First-principles data

crystal & system & theory & remark & lowest-formation-energy charge state with the Fermi level at the valence band edge of 4H-SiC [e] & stable charge state at the CBM of 4H-SiC [e] \\
\hline
interstitial C near the interface of nitrided SiO2 on the polar faces of 4H-SiC & 0.6 Å into the amorphous SiO2 from interface 2, the C face, (000-1), of 4H-SiC against nitrided SiO2, bonded to 1 N + 1 O + 1 Si at charge +2, bonded to 1 N + 1 O + 2 Si at charge -2 & HISS & one site in one model; shallow levels aren't counted; includes a wider rearrangement of the stack & 0.00 & -1 \\